r²SCAN run on indium vanadate-V, selenium replacing vanadium, 1 out of 4 finished: lattice constant a = 4.721 Å, unit-cell edge length b = 5.629 Å, unit cell dimension c = 4.990 Å, average distance from the impurity site to the 6 nearest atoms = 1.875 Å, change in cell volume per atom = 0.518 %
r²SCAN run on ordered Ni3In0.5Ga0.5 [P4/mmm] finished: lattice constant a = 3.635 Å, unit cell dimension c = 7.181 Å
PBEsol run on CdPb4Te5, (100)-oriented film, ~8 Å thick ({322} of the parent cubic lattice) finished: lattice constant a = 4.494 Å, unit-cell edge length b = 18.48 Å, mean nearest-neighbor separation = 2.918 Å, vertical distance between the top and bottom atoms = 7.000 Å
r²SCAN run on Sc5O2 [C2/c], C substituting for O, 25% C finished: lattice constant a = 14.38 Å, unit-cell edge length b = 5.555 Å, unit cell dimension c = 6.187 Å, average distance from the impurity site to the 6 nearest atoms = 2.275 Å, change in cell volume per atom = 1.962 %
r²SCAN run on ordered Hg0.5Zn0.5S0.5Te0.5 [P6_3mc], selenium replacing tellurium, 1 out of 8 finished: lattice constant a = 4.246 Å, unit cell dimension c = 13.76 Å, average distance from the impurity site to the 4 nearest atoms = 2.549 Å, change in cell volume per atom = -1.351 %
r2SCAN+rVV10 run on ordered GeSb2Se0.5Te3.5 [Cm], tin replacing antimony (site 1 of 4), 1 out of 12 finished: lattice constant a = 7.278 Å, unit-cell edge length b = 4.217 Å, unit cell dimension c = 27.74 Å, average distance from the impurity site to the 6 nearest atoms = 3.109 Å, change in cell volume per atom = -0.606 %
r²SCAN run on Na4TiO4 [P-1] finished: lattice constant a = 5.727 Å, unit-cell edge length b = 5.740 Å, unit cell dimension c = 8.653 Å
r²SCAN run on AlCuIrRu [P4mm] finished: lattice constant a = 2.876 Å, unit cell dimension c = 6.332 Å
r²SCAN run on ordered Cd0.2Hg0.8Te [I-4], bromine replacing tellurium (next to 4 Hg), x_Br = 20% finished: lattice constant a = 10.51 Å, unit cell dimension c = 6.650 Å, average distance from the impurity site to the 4 nearest atoms = 3.043 Å, change in cell volume per atom = 3.498 %
PBEsol run on As2CuU [P4/nmm] finished: lattice constant a = 3.902 Å, unit cell dimension c = 9.349 Å
r²SCAN run on Ge3LaPt [P2/m] finished: lattice constant a = 4.358 Å, unit-cell edge length b = 4.302 Å, unit cell dimension c = 11.43 Å, interaxial angle β in the conventional cell = 100.7 deg
r2SCAN+D3(BJ) run on TiMo3S2Se6 [Cm], As substituting for S (next to 3 Mo), 1 in 4 finished: lattice constant a = 25.64 Å, unit-cell edge length b = 3.324 Å, unit cell dimension c = 5.777 Å, average distance from the impurity site to the 3 nearest atoms = 2.512 Å, change in cell volume per atom = 0.065 %
r²SCAN run on L12 Ag3In, magnesium replacing indium, 1 out of 8 finished: lattice constant a = 4.178 Å, average distance from the impurity site to the 12 nearest atoms = 2.933 Å, change in cell volume per atom = -0.532 %
r²SCAN run on La2MgRh4Si3 [P-4m2] finished: lattice constant a = 4.171 Å, unit cell dimension c = 10.36 Å
r²SCAN run on Ba2CuGa3Al4 [C222], Si substituting for Ga (5-fold site), 1 in 9 finished: lattice constant a = 6.323 Å, unit-cell edge length b = 6.329 Å, unit cell dimension c = 11.00 Å, average distance from the impurity site to the 5 nearest atoms = 2.665 Å, change in cell volume per atom = -0.570 %
r²SCAN run on La4YSe5 [I4/m] finished: lattice constant a = 9.540 Å, unit cell dimension c = 6.053 Å, calculated density = 6.266 g/cm3, mean nearest-neighbor separation = 2.968 Å, minimum interatomic distance = 2.908 Å